{"formula": "LaAgSb₂", "sg": "No. 129", "xc": "r²SCAN+rVV10", "lanthanum electric field gradient (V_zz) [×10²¹ V/m²]": 3.55, "EFG asymmetry parameter η at the La site": 0.00, "absolute value of eQV_zz/h at the lanthanum nucleus [MHz]": 17.7, "highest ν_NQR(La) [MHz]": 3.79, "silver electric field gradient (V_zz) [×10²¹ V/m²]": -0.65, "EFG asymmetry parameter η at the Ag site": 0.00}
{"formula": "Fe₂Al₁₃", "sg": "No. 2", "xc": "r2SCAN", "elastic modulus c24 [GPa]": 0.8, "elastic modulus c25 [GPa]": -1.0, "elastic modulus c26 [GPa]": 1.6, "elastic modulus c34 [GPa]": -0.6, "elastic modulus c35 [GPa]": 11.2, "elastic modulus c36 [GPa]": 4.8}
{"formula": "Pd₈As₂Te", "sg": "No. 12", "xc": "r2SCAN", "density of states at the Fermi level [per eV per atom]": 0.39}
{"formula": "rock-salt PbSe", "sg": "No. 225", "xc": "r²SCAN+rVV10", "nearest-neighbour Pb–Se distance [Å]": 3.07}